Calculated properties

r²SCAN gives a Zn atom (bonded to 4 O; 3.13 Å from the defect) at an O vacancy (charge +2; the missing O was bonded to 2 In and 1 Zn; nearest metals Zn at 2.0 Å, In at 2.1 Å, In at 2.3 Å, Zn at 2.7 Å and Zn at 3.1 Å) in amorphous InGaZnO4 (remark: not checked against measurements; a learned potential made the glass; without the cell's charged background, about 0.2 eV higher per unit of positive charge; with the core hole its sign may differ) an initial-state ΔBE(Zn 1s) vs. the Zn mean in the defect-free film of -0.30 eV and a Zn 1s binding energy shift without final-state effects, relative to the same atom in the absence of the defect of 0.05 eV.